Calculated properties

With r2SCAN+rVV10, we obtain for BiAsTeSe2 (space group R3m, no. 160) (absolute temperature 300 K) a phonon frequency below which 50% of the heat is carried of 30 1/cm and a phonon frequency below which 90% of the heat is carried of 107 1/cm.

Calculations on CaCN2 (space group R-3m) (at 600 K) with r2SCAN yield a phonon frequency below which 50% of the heat is carried of 120 1/cm and a phonon frequency below which 90% of the heat is carried of 221 1/cm.